{"formula": "Cu₂Au₂La", "sg": "I4/mmm, No. 139", "xc": "HSE06", "lowest optical phonon at the zone centre (negative if imaginary) [cm⁻¹]": 47.55}
{"formula": "GaIr₂Ti", "sg": "I4/mmm, No. 139", "xc": "PBEsol", "formation energy [eV/atom]": -0.79}
{"formula": "Pb2Sn6Se7S", "sg": "Cm", "xc": "rev-vdW-DF2", "mean electron effective mass [m_e]": 0.20}
{"formula": "Ca2Al2Te5", "sg": "P-3m1", "xc": "MN12-SX", "calculated band gap [eV]": 1.39}
{"formula": "SnAlRu₃Y", "sg": "P6₃/mmc, No. 194", "xc": "MACE-MPA-0 (machine-learned potential)", "volume [Å³/atom]": 18.2}
{"formula": "Pt₁₂NbZrSb₂", "sg": "I4/mmm, No. 139", "xc": "HSE06", "calculated band gap [eV]": 0.00}
{"formula": "TiHfO₄", "sg": "P4̄2₁m, No. 113", "case": "+1% biaxial strain in the (001) plane, other dimensions held", "xc": "PBEsol", "remark": "without LO-TO splitting", "highest zone-center phonon frequency [cm-1]": 775}
{"formula": "NiPt₂Pd₃Fe₂", "sg": "Amm2, No. 38", "case": "-3% uniaxial strain along [010]", "xc": "PBEsol", "density of states within about 0.2 eV of the Fermi level [states/eV per atom]": 1.019, "spin polarisation near the Fermi level [%]": -36.14, "largest spin moment on one atom [μB]": 2.895, "uniaxial stress, positive in tension [GPa]": -9.462}
{"formula": "C₂₀H₁₀I₈O₄", "sg": "P1̄, No. 2", "xc": "r2SCAN+D3(BJ)", "remark": "doubtful: it includes the strain energy of another functional's geometry", "formation energy [eV/atom]": -0.11}
{"formula": "ZrSrBaS₄", "sg": "P2₁/m, No. 11", "xc": "PET-MAD-S 1.6 (machine-learned potential)", "lowest optical phonon at the zone centre (negative if imaginary) [cm⁻¹]": -62.69}
{"formula": "VInCaF₆", "sg": "P312, No. 149", "xc": "HSE06", "formation energy [eV/atom]": -3.22}
{"formula": "WSb₂", "sg": "Pnnm, No. 58", "xc": "PBEsol", "formation energy [eV/atom]": 0.36}